Simulation summary

At the r2SCAN+rVV10 level, the ligand transfer F* + AlCl(CH3)2 → CH3* + AlFCl(CH3), which hands CH3 to a top Zr atom (originally bonded to 6 F) on beta-ZrF4 (100) (1.54 nm² slab cell) shows an interatomic C-Zr distance in the activated complex (bond made by the reaction) of 2.27 Å, an interatomic Al-F distance in the activated complex (bond made by the reaction) of 1.74 Å, a r(Al-C) at the TS, bond broken of 2.64 Å, a r(F-Zr) at the TS, bond broken of 2.19 Å and a lower bound on the magnitude of the transition-state imaginary frequency of 127 cm⁻¹.

According to PBEsol ΔSCF on r2SCAN+rVV10 geometries, a surface Ru atom (bonded to 6 Al and 4 Ru, and to F of the adsorbate; level with the adsorbate-free surface's top heavy atom; one of 3 alike) beside reacted SF4 (split into FS (on Ru), F (on Al) and 2 × F (on Al and Ru)) on clean (110) surface of RuAl (adsorbate coverage of 1.00 per nm²) (remark: its lab check passed, but had no case like this; its calibration, in a metal, may not carry over; other products may be lower) has a Ru 3d5/2 core-level binding energy (CLBE, Fermi-level reference, aligned to one measured peak) of 278.51 eV.